Simulation summary

Q: What does r2SCAN+U give for α-MnMoO4 (C2/m)?
A: The shortest Mo–O bond length is 1.74 Å and the shortest Mn–O bond length is 2.09 Å.

Task: estimate the r2SCAN+rVV10 result for BiTeCl (No. 186).
Answer: shortest Bi–Cl bond length 2.97 Å and shortest Bi–Te bond length 3.01 Å

Q: What does DFT-r2SCAN give for Ba4Ir6O19 (I23)?
A: The shortest Ir–O bond length is 1.93 Å and the shortest Ba–O bond length is 2.52 Å.

Task: estimate the r2SCAN+rVV10 result for La4SbTe2Se (No. 10).
Answer: shortest La–Se bond length 3.09 Å, shortest La–Sb bond length 3.16 Å and shortest La–Te bond length 3.23 Å

Task: estimate the r2SCAN+rVV10 result for ordered Ba0.2Ca0.8Se (No. 12).
Answer: shortest Ca–Se bond length 2.92 Å and shortest Ba–Se bond length 3.16 Å

Q: What does DFT-r2SCAN give for Sr2LaSbO6 (P21/c)?
A: The shortest Sb–O bond length is 2.00 Å, the shortest La–O bond length is 2.37 Å and the shortest Sr–O bond length is 2.52 Å.

Q: What does DFT-r2SCAN give for BaIrO4 (No. 2)?
A: The shortest Ir–O bond length is 1.80 Å and the shortest Ba–O bond length is 2.63 Å.

Task: estimate the DFT-r2SCAN result for henmilite (Ca2Cu[B(OH)4]2(OH)4).
Answer: shortest H–O bond length 0.96 Å, shortest B–O bond length 1.47 Å, shortest Cu–O bond length 1.93 Å and shortest Ca–O bond length 2.39 Å

Task: estimate the DFT-r2SCAN result for LaPdO3 (No. 62).
Answer: shortest Pd–O bond length 2.04 Å and shortest La–O bond length 2.41 Å

Task: estimate the DFT-r2SCAN result for NaZn(SO4)F (No. 15).
Answer: shortest S–O bond length 1.48 Å, shortest Zn–F bond length 1.92 Å and shortest Na–F bond length 2.16 Å

Task: estimate the DFT-r2SCAN result for K2Al2O3F2 (No. 12).
Answer: shortest Al–O bond length 1.73 Å, shortest Al–F bond length 1.74 Å, shortest K–F bond length 2.66 Å and shortest K–O bond length 2.66 Å

Q: What does r2SCAN+rVV10 give for Ba2SiTe2S2 (No. 11)?
A: The shortest Si–S bond length is 2.13 Å, the shortest Si–Te bond length is 2.51 Å and the shortest Ba–S bond length is 3.20 Å.

Q: What does DFT-r2SCAN give for Nd3GaO6 (No. 36)?
A: The shortest Ga–O bond length is 1.84 Å and the shortest Nd–O bond length is 2.30 Å.

Q: What does DFT-r2SCAN give for CrGe (No. 198)?
A: The shortest Cr–Ge bond length is 2.47 Å.

Q: What does DFT-r2SCAN give for CaIn2O4 (No. 63)?
A: The shortest In–O bond length is 2.09 Å and the shortest Ca–O bond length is 2.29 Å.

Task: estimate the DFT-r2SCAN result for Cu2ZnSnSe3S (No. 1).
Answer: shortest Cu–S bond length 2.27 Å, shortest Zn–S bond length 2.35 Å, shortest Cu–Se bond length 2.42 Å and shortest Sn–S bond length 2.48 Å

Q: What does r2SCAN+rVV10 give for Cs2DyCl5 (No. 62)?
A: The shortest Dy–Cl bond length is 2.56 Å and the shortest Cs–Cl bond length is 3.43 Å.

Task: estimate the r2SCAN+rVV10 result for Bi2Ge3Te6 (R-3m).
Answer: shortest Ge–Te bond length 2.98 Å and shortest Bi–Te bond length 3.04 Å

Task: estimate the DFT-r2SCAN result for GdBi2O4Cl (No. 123).
Answer: shortest Bi–O bond length 2.23 Å, shortest Gd–O bond length 2.40 Å and shortest Bi–Cl bond length 3.40 Å

Q: What does r2SCAN+rVV10 give for Sb2S3 (No. 14)?
A: The shortest Sb–S bond length is 2.44 Å.

Task: estimate the DFT-r2SCAN result for CaBe2N2 (No. 140).
Answer: shortest Be–N bond length 1.60 Å and shortest Ca–N bond length 2.67 Å

Task: estimate the r2SCAN+rVV10 result for P2TeO7 (No. 2).
Answer: shortest P–O bond length 1.50 Å and shortest Te–O bond length 1.97 Å

Task: estimate the r2SCAN+U+rVV10 result for CsNiCl3 (No. 194).
Answer: shortest Ni–Cl bond length 2.42 Å and shortest Cs–Cl bond length 3.56 Å

Task: estimate the DFT-r2SCAN result for TiP2 (No. 62).
Answer: nearest-neighbour spacing d(P–P) 2.34 Å and shortest Ti–P bond length 2.53 Å